Zr$_2$Co$_3$Ge$_4$ (space group Cmce, #64) was studied in r²SCAN, where its volume equals 14.5 Å³ per atom.
AcTaO$_4$ (space group Cmc2$_1$, #36) was studied in r²SCAN, where its volume equals 14.2 Å³ per atom.
Within r²SCAN, Sc$_2$SiSe (space group I4$_1$/amd, #141) is found to have a volume of 20.5 Å³ per atom.
Within r2SCAN+rVV10, ordered ZnTe$_{0.2}$Se$_{0.8}$ (space group R3m, #160) is found to have a volume of 23.5 Å³ per atom.
Within r2SCAN+U, AlV$_3$O$_9$ (space group C2/c, #15) is found to have a volume of 14.6 Å³ per atom.
Within r²SCAN, Ba$_{24}$AuMo$_7$O$_{48}$ (space group P$\bar{1}$, #2) is found to have a volume of 16.2 Å³ per atom.
HfNiBi (space group Pmma, #51) was studied in r²SCAN, where its volume equals 22.3 Å³ per atom.
RbCu$_2$TaTe$_4$ (space group Ama2, #40) was studied in r2SCAN+rVV10, where its volume equals 30.9 Å³ per atom.